DFT results

Calculations on a sheet of Cr2IBr5 with vdW-DF2 (remark: doubtful: it includes the strain energy of another functional's geometry) yield an alloy formation energy referenced to the corresponding CrI3 and CrBr3 sheets of 3.581 meV per atom.